According to r2SCAN, orthorhombic rubidium copper zirconium sulfide RbCuZrS3(110) surface [Cmcm] has a surface energy γ of 0.52 J m⁻². At the r2SCAN level, orthorhombic intermetallic AuAl(110) surface [Pnma] shows a surface energy γ of 1.12 J m⁻².